Calculated properties

reaction Ru(Me-amd)2* + O* → Ru(CH3NC(CH3)NCH2)(Me-amd)* + OH* on Ru(10-11), Me-amd: N,N'-dimethylacetamidinate / r2SCAN+rVV10//rev-vdW-DF2 (remark: this method puts whole depositions too far uphill) / reaction energy for separately adsorbed reactants and products 0.16 eV
baddeleyite-type HfO2, hafnium-site copper, charge +1, spin 1, about C1 symmetry, nucleus: Hf with 7 O at 2.03 to 2.32 Å, 2.32 Å from the atom with the most spin / DFT-HSE06 (remark: hardly checked against measurements for such a metal; a lower, rearranged state exists; the ground state is unsure; the isotropic part lacks core polarization) / isotropic hyperfine coupling constant of ¹⁷⁷Hf -15.7 MHz / ¹⁷⁷Hf anisotropic hyperfine parameter b (A∥ = a + 2b) 0.33 MHz
α-Si3N4, silicon-site iron, 6c site, 4 nitrogen neighbours, average distance 1.74 Å, chemical potentials fixed at the pure-element values / rev-vdW-DF2 with HSE06 band edges (remark: not checked against measurements) / defect formation enthalpy with the Fermi energy at midgap 3.85 eV / defect charge state q (E_F at midgap) -1 e
single Cu adatom at an A-type step on Cu(111) with Si in every other edge site / r2SCAN+rVV10 (remark: the added element's arrangement is assumed) / total-energy difference, adatom at the base of the step minus adatom on the terrace -0.755 eV
the product complex of the gas-phase ligand exchange Ti(CH3)Cl3 + BH3 → TiHCl3 + BH2CH3, singlet / ωB97X-D3(BJ) / entropy relative to the separated reactants at 298 K and 1 bar -162.8 J/(mol K) / length of the additional Ti-B bond between the two reactants 2.11 Å / Mayer bond order of the additional Ti–B bond between the two reactants 0.71 / length of the additional Ti-H bond between the two reactants 1.91 Å / Mayer bond order of the additional Ti–H bond between the two reactants 0.32 / Hirshfeld partial charge summed over the first reactant's atoms 0.03 e
gas-phase reaction LaCl2(OEt) → LaCl2 + OEt / ωB97M-V//PBE0-D3(BJ) (remark: not checked against measurements) / BDE_298 492.8 kJ/mol / Gibbs free energy of reaction at 298 K and 1 bar 443 kJ/mol / Gibbs free energy of reaction at 500 K and 1 bar 407 kJ/mol / Gibbs free energy of reaction at 700 K and 1 bar 370 kJ/mol
clean (110) facet of Mo, reaction [C5H14NSi]* + Mo(MeCp)(CO)2(NO) → MeCp* + [C5H14NSi]Mo(CO)2(NO)* (Mo(MeCp)(CO)2(NO) = dicarbonyl(methylcyclopentadienyl)(nitrosyl)molybdenum) at a full inhibitor layer of (dimethylamino)trimethylsilane (bound by SiMe3(NMe2) → SiC5H14N* + ½ H2; 2.0 per nm²), 1.54 nm² supercell / rev-vdW-DF2//r2SCAN+rVV10 (remark: not checked against measurements; from a constrained structure, not a true saddle) / transition-state level, with the zero of energy at the separated reactants 1.85 eV / barrier height measured from the adsorbed state 2.28 eV
ZrNi4P2 (space group P42/mnm), r2SCAN structure / DFT-PBEsol / ballistic conductance per unit area across the (001) plane 0.670 ×10¹⁵ S/m² / ballistic conductance per unit area across the (100) plane 0.590 ×10¹⁵ S/m² / ballistic conductance per unit area across the (110) plane 0.601 ×10¹⁵ S/m² / ballistic conductance per unit area across the (101) plane 0.650 ×10¹⁵ S/m² / ballistic conductance per unit area across the (111) plane 0.637 ×10¹⁵ S/m²
CF2C(O)CC(CF3)O on Ir(211) / rev-vdW-DF2 / d(C_ads–Ir_surf), shortest 1.96 Å / d(O_ads–Ir_surf), shortest 2.00 Å / d_max(O-C) within the adsorbate 1.30 Å / maximum C-C bond length within the adsorbate 1.55 Å / d_max(C-F) within the adsorbate 1.38 Å
bare Pnma-NiSi(010) (shortest cell edge along b), Cl atom (bonded to Si, and to Ni of the surface) of intact adsorbed Si2Cl6, adsorption density 0.89 nm⁻² / PBEsol ΔSCF on r2SCAN+rVV10 geometries (remark: not checked against measurements; the thin slab distorts; the surface is metastable, as it has a lower form; at best metastable, as a reacted form is lower) / Cl 2p3/2 XPS chemical shift referenced to Cl bonded to Si in the free Si2Cl6 molecule after addition of the adsorbate-free surface's work function -1.34 eV
gaseous NiCl2(NHMe2), name: dichloro(dimethylamine)nickel / ωB97M-V//ωB97X-D3(BJ) (remark: not checked against measurements; spin-contaminated) / vertical ionization potential 9.86 eV
bare Ge(100), with buckled dimers (p(2×2)), C atom (bonded to H, N and C; one of 2 alike) of intact adsorbed pyridine, coverage 0.78 per nm² / r2SCAN on r2SCAN+rVV10 geometries (remark: less sure, as electrons probably drifted into a level that the hole pulls down) / Bader charge on C in the core-hole state, including the charge of the hole -0.75 e / Bader electron gain ΔN of the adsorbate in response to core ionization (overestimates the transferred charge) 0.57
uncovered (110) face of tungsten, C atom (in C5O5W; bonded to O and W, and to 3 W of the surface; C-O 1.38 Å, C-W 2.25 Å, C-surface W 2.09 to 2.27 Å) of reacted W(CO)6 (split into C5O5W (on W) and CO (on W)), adsorption density 0.88 nm⁻² / PBEsol ΔSCF on r2SCAN+rVV10 geometries (remark: its lab check passed, but had no case like this; other products may be lower) / BE(C 1s) relative to the Fermi edge with single-line experimental calibration 284.62 eV
gaseous CFI2, name: fluorodiiodomethyl radical / r2SCAN-D4//ωB97X-D3(BJ) / adiabatic IP 7.69 eV
α-BeO, fluorine interstitial defect / r2SCAN with HSE06 band edges (remark: a lower state may be missing; the host's gap may be too narrow; the carriers probably lie mostly on the host's atoms) / (-1/+1) level relative to the valence band maximum 3.31 eV / (-1/+1) level's depth below the conduction band minimum 6.26 eV
gas-phase dissociation Ru(allyl)I(CO)3 → Ru(allyl)(CO)3 + I / PBE0-D3(BJ)//ωB97X-D3(BJ) (remark: not checked against measurements) / bond strength (BDE, 0 K) 2.44 eV
alpha-SnO (space group P4/nmm, No. 129), palladium interstitial defect / r2SCAN+rVV10 with HSE06 band edges (remark: a lower state may be missing; a further charge may be stable; this method missed its lab check) / only thermodynamically stable charge state 0.00 e
NMe3 adsorbed on bare NiAl(110), coverage 1.08 per nm², intact / vdW-DF2 / length of the shortest adsorbate-to-surface N-Al bond 2.31 Å
Si(100)-(2×1) with one NH2 and one H on each dimer (NH2 all on the same side of the row) and adsorbed SiH2Cl2, coverage 0.85 per nm², reacted: split into SiNH4Cl (with NH2 from the surface, unbound) and Cl (on Si), 1 Si-Cl bond opened / RPBE-D3//r2SCAN+rVV10 (remark: not checked against measurements; other products may be lower) / E_ads for reactive adsorption from the gas phase (negative if exothermic) -0.74 eV
the reaction CH3NH2* → CH3NH* + H* on Si-terminated MnP-type RhSi(011) (axes b < a < c) / harmonic transition-state theory on RPBE//rev-vdW-DF2 / log10(k_f/s⁻¹) at 200 °C 5.7 / log10(k_f/s⁻¹) at 300 °C 7.0 / log10(k_f/s⁻¹) at 400 °C 7.9 / common logarithm of the rate constant of the back reaction in s⁻¹ per site, at 300 °C and unit coverages 5.3 / log10 of the reactive sticking probability at 300 °C -3.3
amorphous phase of InGaZnO4 (270 K/ps quench), O atom (bonded to 2 Ga and 1 Zn at 1.81 to 1.94 Å), melt-quench model no. 6, without defects / LAK on r2SCAN geometries (remark: such values missed their lab check; a learned potential made the glass) / C_Q(¹⁷O) 3.89 MHz
Ruddlesden-Popper Sr2TiO4 with 2 Al for Ti and 1 O vacancy in 4 formula units, lowest arrangement found, stress-free, space group Cmmm, the ideal Ruddlesden-Popper cell's axes a ≤ b / r2SCAN+rVV10 (remark: this method missed its lab check) / soft-mode wavenumber along a 153 cm⁻¹ / soft-mode wavenumber along b 151 cm⁻¹ / soft phonon frequency for polarization along c 242 cm⁻¹ / a-axis soft-mode contribution normalized to the a-axis ionic dielectric constant 0.57 / Δε_soft/ε_ion along b 0.61 / relative weight of the soft mode in the phonon part of the permittivity (E ∥ c) 0.49
3C-SiC (F-43m) with Te on 6.25% of the C sites (3.0×10²¹ cm⁻³), periodic array of neutral dopants, at the undoped r2SCAN lattice / DFT-r2SCAN (remark: the same calculation in HSE06 missed its lab check) / SOC-induced change in the optical effective mass (undoped host, rigid-band approximation, same electron concentration) 0.0 %
reaction MoCp(NH)* → Mo(NH)* + (Cp)* on Mo/N-terminated β-Mo2N(001) / rev-vdW-DF2 (remark: this method puts whole depositions too far uphill; the program warned about an electronic state) / reaction energy for separately adsorbed reactants and products 1.22 eV
single hydrogen atom at an oxygen vacancy site in amorphous In-Ga-Zn oxide, cation ratio In:Ga:Zn = 2:1:3 / HISS (remark: a learned potential made the glass; not checked against measurements) / site-to-site variation (standard deviation) of the reaction energy per H, vacancy (q = 0) filled from H2 gas to give the filled vacancy (q = +1), Fermi level at CBM 0.47 eV / site-to-site variation (standard deviation) of the reaction energy per H, vacancy (q = +2) filled from H2 gas to give the filled vacancy (q = +1), Fermi level at CBM 0.49 eV
excess Ca atom dissolved in fluorosilicate glass (SiOF) at 7% F, defect charge +2, E_F at mid-gap, mean over cells (lowest-energy site in each) / HSE06 on r2SCAN geometries (remark: not checked against measurements; the glass is a bond-switching model) / incorporation energy relative to an isolated Ca atom -4.13 eV
V(NMe2)4 adsorbed on hydroxylated α-Al2O3(0001), with 15.3 bridging OH per nm², molecular adsorbate, areal density 0.73 nm⁻² / r2SCAN+rVV10 / E_def(surface) 0.02 eV / deformation energy of the adsorbate 0.10 eV / E_int between the deformed adsorbate and surface -0.92 eV / nonlocal correlation contribution to the adsorption energy (dispersion) -0.55 eV
C-doped polar orthorhombic HfO2 (Pca2₁) with C on 6.25% of cation sites, zero stress, single Hf30C2O64 SQS, single domain, axis 1 ∥ long axis, axis 3 ∥ P (fluorite reference) / DFT-PBEsol (remark: not checked against measurements) / stiffness tensor element c11 350 GPa / stiffness tensor element c22 358 GPa / stiffness tensor element c33 372 GPa / stiffness tensor element c23 124 GPa / stiffness tensor element c13 114 GPa / stiffness tensor element c12 130 GPa
gas-phase proton-transfer reaction ScBr3 + HCl → ScBr2Cl + HBr / collision-limit rate theory on PW6B95-D3(BJ)//ωB97X-D3(BJ) (remark: the same calculation in ωB97M-V missed its lab check on rates; no saddle was found, and the real rate may be far lower) / base-10 logarithm of an upper limit to the limiting high-pressure rate constant k_∞ in cm³ molecule⁻¹ s⁻¹ at 100 °C -9.6 / base-10 logarithm of an upper limit to the limiting high-pressure rate constant k_∞ in cm³ molecule⁻¹ s⁻¹ at 200 °C -9.5 / base-10 logarithm of an upper limit to the limiting high-pressure rate constant k_∞ in cm³ molecule⁻¹ s⁻¹ at 300 °C -9.5 / base-10 logarithm of an upper limit to the limiting high-pressure rate constant k_∞ in cm³ molecule⁻¹ s⁻¹ at 400 °C -9.4
amorphous Ga-Zn-O with Ga:Zn = 2:1, Zn atom (bonded to 4 O at 1.90 to 2.07 Å), melt-quench model no. 2, without defects / DFT-r2SCAN (remark: such values missed their lab check; a learned potential made the glass) / nuclear quadrupole coupling constant C_Q of ⁶⁷Zn -17.3 MHz / asymmetry η_Q of the quadrupole coupling tensor 0.58
sinoite (Si2ON2), silicon-site rhenium / r2SCAN with HSE06 band edges (remark: a further charge may be stable) / upper limit of the stable charge-state range 2 e
Si–N bond cleavage by aqueous HF2⁻ in the silicon nitride cluster model Si(NH2)2F-NH2, with 3 extra explicit water molecules and 1 M etchant, via an associative route / DLPNO-CCSD(T)/CBS//B3LYP-D4 plus ωB97M-V/SMD solvation (remark: this method missed its lab check; the change with temperature is unreliable; ωB97M-V's Si-N barriers are far below those from measured etch rates) / common logarithm of the transition-state theory (TST) rate per bond per second in 1 molar etchant at 80 °C 4.8